Calculated properties

Calculations on the (100) surface of tetragonal Ti3In (#139) (6.0 Å thick film) with DFT (r2SCAN) yield a vacuum work function of 3.91 eV. Calculations on the (110) surface of Mg3Au4Zn (P4/mmm) (9.2 Å film) with DFT (r2SCAN) yield a mean nearest-neighbour distance of 2.752 Å, a film thickness (nucleus to nucleus) of 7.054 Å and a minimum distance between any two atoms of 2.703 Å. With DFT (LDA), we obtain for the (10-10) surface of trigonal Zr6CO2 (#162) (19.5 Å thick film) a vacuum work function of 3.32 eV. With r2SCAN+D4, we obtain for the neutral V_Al defect (site 4 of 5) in tetragonal Sr2Al7Si (#115) (40-site supercell, all Δμ = 0 relative to the elemental phases) a formation energy of 0.53 eV. Calculations on the neutral Se_Te defect in monoclinic In2Ga2Se3Te (#8) (48-site supercell, all Δμ = 0 relative to the elemental phases) with MACE-MPA-0+D3(BJ) (machine-learned potential) yield a formation energy of -0.51 eV. With vdW-DF-cx, we obtain for α-copper(II) orthovanadate a highest spin magnetic moment among all atomic sites of 0.486 μ_B. With rev-vdW-DF2, we obtain for the neutral Pd_Sr defect (20-fold site) in monoclinic SrPd2Zn (#12) (36-site supercell, all Δμ = 0 relative to the elemental phases) (remark: doubtful: it includes the strain energy of another functional's geometry) a formation energy of 1.67 eV. Calculations on a nanosheet of monoclinic arsenious oxide (As2O3) (#5) (4-layer-thick film) with rVV10 yield a cleaving energy of 0.29 J/m^2. Calculations on the (100) surface of orthorhombic CdZn4S5 (#44) (5.8 Å thick film) with r2SCAN+D3(BJ) yield a γ_surf of 0.70 J/m^2. With r2SCAN+D3(BJ), we obtain for a sheet of Ta7Se12 (C2/m) (2 layers) a calculated bandgap energy of 0.00 eV. Calculations on Ba substituting for Sr (14-fold site) in Sr5Al6 (P-6m2) (1 in 20) with DFT-PBEsol yield an energy of substitution of 0.04 eV. With DFT-PBEsol, we obtain for the (11-20) surface of rhombohedral Zr2Mo2C3 (#160) (6.3 Å thick film) a γ_surf of 2.77 J/m^2.